compound  case  functional  remark  result
monoclinic HfO2(001) on amorphous SiO2  Hf atom (bonded to 6 O at 1.92 to 2.35 Å; 3.4 Å from the defect's centre; 1.2 Å into the monoclinic HfO2 from the interface) at an O vacancy (charge 0; 3.4 Å into the monoclinic HfO2 from the interface) in a stack  HSE06 ΔSCF  atoms' shifts narrowly missed their lab check; one small model of the interface; the frozen core made Hf's shifts 21% too large in test molecules  Hf 4f binding energy shift with respect to the same atom without the defect -0.16 eV
HfO2/SiO2/Si(110)  Hf atom (bonded to 5 O at 1.94 to 2.18 Å; 2.2 Å from the defect's centre; 0.4 Å into the amorphous SiO2 from the SiO2/HfO2 interface nearest the channel's upper face) at an O vacancy (charge 0; 1.0 Å into the amorphous SiO2 from the SiO2/HfO2 interface nearest the channel's upper face) in a stack  PBEsol ΔSCF on HSE06 geometries  atoms' shifts narrowly missed their lab check; one small model of the interface; a final state kept from drawing electrons into an empty level; the frozen core made Hf's shifts 21% too large in test molecules; includes this model's interface dipole  Hf 4f core-level shift with respect to the mean binding energy in the interior of a-HfO2 without the defect 0.26 eV; Hf 4f binding energy shift due to initial-state effects, relative to the line averaged over the interior of the amorphous HfO2 before the defect is introduced 0.42 eV; ΔBE(Hf 4f), final-state component, w.r.t. avg. BE inside defect-free a-HfO2 -0.16 eV
monoclinic hafnium oxide  Sc incorporated on the Hf sublattice paired with F incorporated on the O sublattice, charge 0, on the O site with 3 Hf at 2.04 to 2.14 Å, atom: Hf with 6 O at 2.03 to 2.22 Å and 1 F at 2.13 Å, 2.1 Å from the defect  r2SCAN ΔSCF  such values missed their lab check, which had only other elements; the frozen core may make Hf's shifts 10 to 20% too large  binding-energy shift of the Hf 4f photoemission peak from its position in the defect-free material 0.29 eV; initial-state contribution to the Hf 4f core-level shift relative to the perfect crystal 0.26 eV; final-state term of the Hf 4f CLS (referenced to the defect-free bulk) 0.03 eV